PBEsol on HSE06 geometries predicts that As_N in beta-trisilicon tetranitride [P63/m] (charge -1, spin 1/2, on the N site with 3 Si at a mean 1.74 Å, about C1 symmetry, nucleus: Si with 4 N at 1.72 to 1.80 Å and 1 Si at 2.44 Å, 2.44 Å from the atom with the most spin) (remark: this charge is never the stable one; the isotropic part lacks core polarization) has a ²⁹Si a_iso of -38.9 MHz and an anisotropic ²⁹Si hyperfine constant b (A∥ = a + 2b) of -16.2 MHz.
r2SCAN+rVV10 gives SF6 adsorbed on a free monolayer of WSe2 (coverage 0.66 per nm², intact) (remark: not checked against measurements) an adsorbate binding energy E_b (more negative = stronger binding) of -0.22 eV.
HSE06 ΔSCF on r2SCAN+rVV10 geometries gives a Cl atom (bonded to Al of the surface; Cl-surface Al 2.13 Å) of the adsorbed product of the step HfCl3* → HfCl2* + Cl* (earlier: HfCl4 dissociates at its bond to Cl) on pristine (0001) facet of α-phase Al2O3 (adsorbed at a surface density of 0.73 × 10¹⁴ per cm²) (remark: not checked against measurements; the product may have lower forms) a Cl 2p3/2 core-electron binding energy shift (ΔCEBE) relative to Cl bound to Hf in an isolated HfCl4 molecule of -3.08 eV.
optB88-vdW//rev-vdW-DF2 gives dissociation of adsorbed CNH into CN* and H* on Al-terminated Al3Ta(110) (remark: the same calculation in rev-vdW-DF2 missed its lab check) a forward activation barrier from the adsorbed reactant of 1.03 eV.
ωB97M-V//r2SCAN+rVV10 predicts that the etch step (*Si)SiCl3 + Cl2(g) → *SiCl + SiCl4(g) (Cl2 breaking the last Si-Si back bond; once the site has reacted with 2 HCl) on Si(100) 2×1 with both atoms of every dimer bearing one H (lateral cell area of 1.18 nm²) (remark: not checked against measurements) has an adsorption energy E_ads prior to reaction, with negative values for exothermic adsorption of -0.24 eV and a reaction energy from the separated reactants to the separated products, at the best site found of -3.26 eV.
PBEsol on r2SCAN+rVV10 geometries predicts that a slab model of the monoclinic HfO2 (-111) surface (P21/c, free-standing, 2 cation layers) (4 H2O(ads) per side per cell, cell area 44 Å²) (remark: the same calculation in r2SCAN+rVV10 missed its lab check) has a specific surface energy (mean of both faces, relative to the crystal and free H2O at 0 K) of -0.5 J m⁻² and an energy of adsorption on the initially bare film, per H2O (negative when energetically favoured) of -1.129 eV.
transition-state theory on rev-vdW-DF2//r2SCAN+rVV10 predicts that the reaction O-H* + MoO2Cl2 → O-MoO2Cl* + HCl at a full inhibitor layer of pinacolborane (bound by HBpin + H* → BC6H12O2* + H2; 2.8 per nm²) on amorphous SiO2 with 4.1 OH per 100 Å² of surface (1.45 nm² supercell, gas pressure 10 Pa) (remark: not checked against measurements; one patch of a glass that a learned potential made; the reference layer relaxed to a lower form; the slab has a lower form; with estimated vibrations) has an activation energy for reaction out of the adsorbed state from the Arrhenius equation at 400 °C of 1.86 eV, a log10 of the first-order rate constant for reaction of the adsorbed species, in s⁻¹, at 400 °C of -1.6, a decadic logarithm of the reverse reaction rate constant, k in s⁻¹, at 400 °C of 11.9 and a decadic logarithm of the reaction probability per incident molecule at 400 °C of -16.3.
transition-state theory on ωB97M(2)//PBE0-D3(BJ) predicts that the gas-phase reaction SnMe(NMe2)3 + H2O → SnMe(NMe2)2(OH) + HNMe2 (remark: not checked against measurements; the barrier from the reactants' complex may be much higher) has a log10 of the rate per molecule in s⁻¹ at a co-reactant partial pressure of 100 Pa and 200 °C of 1.5, a log10 of the rate per molecule in s⁻¹ at a co-reactant partial pressure of 100 Pa and 300 °C of 1.6 and a log10 of the rate per molecule in s⁻¹ at a co-reactant partial pressure of 100 Pa and 400 °C of 1.8.
RPBE-D3//r2SCAN+rVV10 predicts that AlCl3 on an unpassivated rutile TiO2(110) surface (intact molecule, surface coverage 0.87 nm^-2) (remark: not checked against measurements; depends on the slab's thickness; counts from the monomer, though the vapour can be largely dimers) has an adsorbate binding energy E_b (more negative = stronger binding) of -2.00 eV.
ωB97M-V//ωB97X-D3(BJ) predicts that the unimolecular decomposition of the isolated CF3CF2CH3 cation to CH3CF2 + CF3⁺ (parent molecule: 1,1,1,2,2-pentafluoropropane) (remark: not checked against measurements) has a D(0 K) of 1.67 eV.
hybrid DFT (HSE06) gives a Si dangling bond (backed by two Si and one O) with added OH near the interface of Al2O3 on Si(001) (0.6 Å deep in Si, interface 2, bottom Si(001)/Al2O3 interface) (remark: one site in one model; the passivant also bonds to other atoms) a total spin moment in charge state 0 of 0.00 μ_B.
r2SCAN+rVV10//rev-vdW-DF2 predicts that SiHF3 adsorbed on Si-terminated TaSi2(10-12) (remark: the same calculation in rev-vdW-DF2 missed its lab check; some starts fell apart, so it may be short-lived) has an adsorption energy ΔE_ads (exothermic negative) of -0.27 eV and a formation energy E_f with respect to gaseous HF, SiH4 and H2 of -4.42 eV.